Calculated properties

r2SCAN+rVV10 gives Hf₀.₂₅Zr₀.₇₅O₂ in the tetragonal P42/nmc structure with Gd replacing 12.5% of the cations, charge-balanced by vacancies on 3.12% of the O sites (0 GPa, Zr₂₁Hf₇Gd₄O₆₂ quasirandom supercell, single configuration) (remark: not checked against measurements; the tetragonal cell is distorted, and is tetragonal only on average) a mean optical dielectric constant of 4.89.